Computed values

formula & space group & system & theory & remark & result \\
\hline
LaCuAlSi$_{2}$ (lanthanum copper aluminum silicide) & I$\bar{4}$m2 & - & LDA & doubtful: it includes the strain energy of another functional's geometry & formation energy per atom -0.5 eV per atom \\
intermetallic CaLa$_{2}$Ag$_{5}$Au & Amm2 & - & PET-OMat-S (machine-learned potential) & - & arithmetic mean of the Voigt and Reuss shear moduli 13.39 GPa; VRH-averaged elastic modulus E 36.76 GPa; Γ-point frequency of the computational cell's topmost phonon branch 161.2 cm-1; enthalpy of mixing ΔH$_{mix}$ from the P6/mmm end members CaLa$_{2}$Ag$_{6}$ and CaLa$_{2}$Au$_{6}$ -12.86 meV/atom; Poisson's ratio (Hill) 0.373; longitudinal acoustic velocity (polycrystalline average) 2.903 km/s \\
InAl$_{6}$Sb$_{7}$ (indium aluminum antimonide) & R3m & neutral vacancy on the Sb sublattice (VSb) (site 1 of 7), 42-atom simulation cell & r2SCAN & doubtful & net spin magnetisation per cell 0.333 Bohr magnetons; largest on-site spin moment 0.054 Bohr magnetons \\
YAuSi & Pnma & (001) surface, 11.6 Å film & HSE06 & - & calculated electronic band gap 0.0 eV \\
BaAuZn$_{2}$Si (barium gold zinc silicide) & I4mm & In on the Zn site (InZn), 1 out of 10 & r2SCAN+SOC & - & DOS near E$_{F}$ (about ±0.4 eV) 0.358 states/eV per atom \\
ordered Ge$_{0.25}$Si$_{0.75}$ & I$\bar{4}$2d & (110) face, 11.6 Å layer with hydrogen surface passivation & HSEsol+SOC & - & calculated direct band gap 1.507 eV \\
intermetallic ScZr$_{2}$Fe & Pnma & - & LDA & doubtful: it includes the strain energy of another functional's geometry & formation energy per atom -0.1 eV per atom \\
Ag4BiSb & F-43m & Ge substituting for Bi, 1 in 4 & r2SCAN & - & lattice parameter a 7.977 angstrom; average bond length at the dopant site (16 nearest neighbors) 3.254 angstrom; relative change in mean atomic volume -0.453 % \\
LaRu$_{2}$B$_{2}$ (lanthanum ruthenium boride) & Fddd & - & r2SCAN+SOC & doubtful: it includes the strain energy of another functional's geometry & formation energy per atom -0.6 eV per atom \\
intermetallic MgZr$_{6}$Bi$_{2}$ & P$\bar{6}$2m & - & SevenNet-0 (machine-learned potential) & - & lowest Γ-point phonon frequency excluding acoustic modes (imaginary reported as negative) 66.36 cm-1 \\
La$_{3}$Pd$_{3}$Ge (lanthanum palladium germanide) & - & (010)-cut slab, approximately 9 Å thick, indexed in the ordered unit cell, with Sc on the outermost La sites & r2SCAN & - & DOS near E$_{F}$ (about ±0.2 eV) 0.674 states/eV per atom \\
K$_{4}$RuN$_{6}$O$_{12}$ & R$\bar{3}$ & neutral vacancy on the K sublattice (VK) (site 1 of 2), 46-atom simulation cell & MVS & - & net spin magnetisation per cell 1.029 Bohr magnetons; largest on-site spin moment 0.361 Bohr magnetons \\
intermetallic MgAgCu$_{2}$ & I$\bar{4}$m2 & (100) face, slab thickness = 5.8 Å & r2SCAN & - & average distance from each atom to its closest neighbor 2.646 angstrom; distance between the top and bottom atomic planes of the slab 4.146 angstrom; shortest interatomic distance 2.594 angstrom \\
intermetallic Ca$_{3}$Mg$_{2}$Au$_{3}$ & P$\bar{3}$1m & neutral antisite Ca on the Au sublattice (CaAu), 48-atom host supercell, chemical potentials taken from the elemental phases & r2SCAN & - & formation enthalpy 2.7 eV \\
LaScFe$_{2}$O$_{6}$ (lanthanum scandium iron oxide) & R3 & neutral vacancy on the La sublattice (VLa), 40-atom simulation cell & r2SCAN & - & net spin magnetisation per cell 37 Bohr magnetons; largest on-site spin moment 3.960 Bohr magnetons \\
intermetallic CaLa & - & (110)-cut slab, around 10 Å thick, {100} surface in the parent cubic setting, substitutional Li on the outermost Ca sites & r2SCAN & - & E$_{vac}$ − E$_{F}$ 2.8 eV \\